DFT results

* amorphous InGaZnO$_{4}$ quenched at 270 K/ps, O atom (bonded to 1 In, 1 Ga and 1 Zn; 3.28 Å from the defect) at an O vacancy (charge +2; the missing O was bonded to 2 In and 1 Ga; nearest metals In at 2.6 Å, In at 2.6 Å, Zn at 2.8 Å, In at 2.9 Å and Ga at 3.1 Å): LAK on r2SCAN geometries (remark: such values missed their lab check; a learned potential made the glass) ¹⁷O C_Q 4.57 MHz